compound	symmetry	method	result
C₁₆H₈F₄N₂	C2/c	r2SCAN+rVV10	C 2p electron count per atom (filled states) 2.7; centroid of the occupied C 2p PDOS (E_VBM = 0) -4.97 eV; H 1s electron count per atom (filled states) 0.7; centroid of the occupied H 1s PDOS (E_VBM = 0) -5.52 eV; N 2p electron count per atom (filled states) 3.6; centroid of the occupied N 2p PDOS (E_VBM = 0) -2.94 eV
Cr₃SnS₈	R3̄m	r2SCAN	E_F-referenced center of mass of the occupied S 3p partial DOS -2.61 eV